Simulation summary

With r2SCAN+rVV10, we obtain for NbNiSe2 (Pmna, orthorhombic) an E_form of -0.72 eV per atom. Calculations on Ni2YB2 (C2/c, monoclinic) (ISPIN = 1) with r2SCAN yield an E_form of -0.59 eV per atom. With r2SCAN, we obtain for HgP2N4 (I-4, tetragonal) an E_form of -0.22 eV per atom. Calculations on melilite-type CoBa2Si2O7 with PBEsol yield an E_form of -2.64 eV per atom. With r2SCAN, we obtain for Gd2Cu2In (P4/mbm) an E_form of -0.39 eV per atom. With r2SCAN+D4, we obtain for ZrCl3 (Pmmn) an E_form of -2.06 eV per atom. When ZrCl3 (phase not stated) is measured, the formation enthalpy is -1.94 eV/atom (single crystal, 298.15 K). Calculations on TmIr3B4 (P63/m) with PBE yield an E_form of -0.55 eV per atom. Calculations on IrTeI (F-43m) with r2SCAN+D4 yield an E_form of -0.23 eV per atom. With r2SCAN, we obtain for Ir2BeSi (P4/mmm) an E_form of -0.65 eV per atom. With r2SCAN, we obtain for BaAgO3 (Pm-3m, cubic) an E_form of -1.21 eV per atom. With r2SCAN, we obtain for GdC3 (Immm) an E_form of -0.11 eV per atom. With r2SCAN, we obtain for Rh4EuSrP4 (P4/mmm, tetragonal) an E_form of -1.07 eV per atom.